crystal, symmetry, system, functional, result
Hf3Zr2Se6Te4, P3m1, -, TASK, D(E) averaged from about 0.4 eV below to about 0.4 eV above EF 0.144 states/eV per atom
tetragonal Sc3As2Te, I4/mmm, "neutral Sc self-interstitial (Sc_i), 30-atom supercell", DFT-PBEsol, D(E) averaged from about 0.4 eV below to about 0.4 eV above EF 0.523 states/eV per atom
InBP2, R3m, "S substituting for P (next to 3 B), 25% S", rev-vdW-DF2, D(E) averaged from about 0.4 eV below to about 0.4 eV above EF 0.242 states/eV per atom
cubic Au4GeSb3, Pm-3m, -, TPSS, D(E) averaged from about 0.4 eV below to about 0.4 eV above EF 0.458 states/eV per atom
U2Ir2Sn, P4/mbm, -, hybrid DFT (HSE06), D(E) averaged from about 0.4 eV below to about 0.4 eV above EF 0.558 states/eV per atom; degree of spin polarisation around EF 23.89 %; largest local magnetic moment (spin contribution) 1.901 μ_B
cubic Cr2Ru, Fd-3m, -, r2SCAN-L, D(E) averaged from about 0.4 eV below to about 0.4 eV above EF 0.861 states/eV per atom
tetragonal ytterbium nickel borocarbide, I4/mmm, "Fe-on-Ni substitution (FeNi), dopant: Fe, 25%", optB88-vdW, D(E) averaged from about 0.4 eV below to about 0.4 eV above EF 0.538 states/eV per atom
A15 Mo3Ge, Pm-3n, -, vdW-DF-cx, D(E) averaged from about 0.4 eV below to about 0.4 eV above EF 0.496 states/eV per atom
orthorhombic Sc6Cu5Zn, Cmmm, "Hf-on-Sc substitution (HfSc) (next to 7 Cu, 6 Sc and 1 Zn), substituted fraction x = 1/18", SOGGA, D(E) averaged from about 0.4 eV below to about 0.4 eV above EF 0.891 states/eV per atom
infinite-layer CaCuO2, -, "Pt-on-Ca substitution (PtCa), substituted fraction x = 1/8", DFT (r2SCAN), D(E) averaged from about 0.4 eV below to about 0.4 eV above EF 0.276 states/eV per atom
monoclinic YScAsTe, Cm, -, WC, D(E) averaged from about 0.4 eV below to about 0.4 eV above EF 0.444 states/eV per atom
cubic Ti6Ir7Al16, Fm-3m, -, DFT (r2SCAN), D(E) averaged from about 0.4 eV below to about 0.4 eV above EF 0.522 states/eV per atom
delta′-niobium(III) nitride, P63/mmc, "Ag-on-Nb substitution (AgNb), substituted fraction x = 1/18", DFT-PBEsol, D(E) averaged from about 0.4 eV below to about 0.4 eV above EF 0.265 states/eV per atom
HfTa2C2, Immm, "neutral Ta-on-Hf antisite, 35-atom cell", DFT (LDA), D(E) averaged from about 0.4 eV below to about 0.4 eV above EF 0.325 states/eV per atom
rhombohedral NbWS4, R3m, -, HSEsol+SOC, D(E) averaged from about 0.4 eV below to about 0.4 eV above EF 0.302 states/eV per atom
Ti4SnSiN2, P-6m2, "As substituting for N, 1 in 8", DFT-PBEsol, D(E) averaged from about 0.4 eV below to about 0.4 eV above EF 0.603 states/eV per atom
orthorhombic Ti4ZnAlC2, Amm2, -, hybrid DFT (HSE06), D(E) averaged from about 0.4 eV below to about 0.4 eV above EF 0.391 states/eV per atom
orthorhombic Ag7In2Ga2Sn, Cmmm, "Cd-on-Ag substitution (CdAg) (next to 8 Ag and 4 Sn), substituted fraction x = 1/14", hybrid DFT (HSE06), D(E) averaged from about 0.4 eV below to about 0.4 eV above EF 0.273 states/eV per atom
rhombohedral BaPtPd2Ga4, R-3m, -, DFT (r2SCAN), D(E) averaged from about 0.4 eV below to about 0.4 eV above EF 0.341 states/eV per atom
tetragonal Sc2Ti2BiSb, I4mm, "Sn-on-Sb substitution (SnSb), substituted fraction x = 1/5", DFT (r2SCAN), D(E) averaged from about 0.4 eV below to about 0.4 eV above EF 1.085 states/eV per atom
orthorhombic ZrSe, Cmcm, -, optB86b-vdW, D(E) averaged from about 0.4 eV below to about 0.4 eV above EF 0.395 states/eV per atom
orthorhombic Au5Sb3, Pmm2, "neutral vacant Sb site (VSb) (site 1 of 3), 32-atom supercell", HSE03, D(E) averaged from about 0.4 eV below to about 0.4 eV above EF 0.344 states/eV per atom
rhombohedral Mn3Fe5, R-3m, "Cu-on-Fe substitution (CuFe) (site 3 of 3), dopant: Cu, 20%", DFT (LDA), D(E) averaged from about 0.4 eV below to about 0.4 eV above EF 1.562 states/eV per atom; net μ_spin per cell 0.000 μ_B; largest local magnetic moment (spin contribution) 0.000 μ_B
monoclinic Au7AgIn2Sn2, C2/m, -, DFT (r2SCAN), D(E) averaged from about 0.4 eV below to about 0.4 eV above EF 0.344 states/eV per atom